First-principles data

ωB97M-V/SMD//B3LYP-D4 gives the first intermediate in the cleavage of the Sc–N bond of the ScN cluster model Sc(OH)<sub>2</sub>(H<sub>2</sub>O)-NHSc(OH)<sub>2</sub>(H<sub>2</sub>O) by H<sub>3</sub>PO<sub>4</sub> in aqueous solution (3 further explicit waters, etchant at 1 mol/L, a path on which the metal first binds the new group; at this point: with the bond whole and a new group other than water on the metal) a WBI(Sc–N_leaving) of 0.46, an IAO charge on the central Sc atom of 1.34 e and an IAO atomic charge on the departing N atom of -1.01 e.
ωB97M-V/SMD//B3LYP-D4 predicts that TS1 for Sc–N bond cleavage in Sc(OH)<sub>2</sub>(H<sub>2</sub>O)-NHSc(OH)<sub>2</sub>(H<sub>2</sub>O) (ScN cluster model) by aqueous HF<sub>2</sub>⁻ (3 further explicit waters, etchant at 1 mol/L, a path on which the metal first binds the new group; at this point: Sc-F forms) has a WBI(Sc–N_leaving) of 0.49, an IAO charge on the central Sc atom of 1.37 e, an IAO atomic charge on the departing N atom of -1.00 e and a Wiberg index for the partially formed Sc-F bond of 0.12.